DFT results

## LaIrAl6 (P4/mmm)
r2SCAN results
bulk modulus K: 97 GPa